DFT results

At the DFT (PBEsol) level, the band of the C-H stretch of CH2 bonded to two C (mixed with the symmetric C-H stretch of CH2 bonded to two C; one mode per cell) at the reacting site after the step O-H* + Ir(MeCp)(chd) → O-Ir(chd)* + MeCpH (chd = 1,3-cyclohexadiene) on (101)-oriented alpha-cristobalite SiO2 with 4.9 Q3 Si-OH surface sites per nm² (in-plane cell area of 1.6 nm²) (remark: the product may have lower forms) shows a bond length averaged over the stretching bonds of 1.107 Å.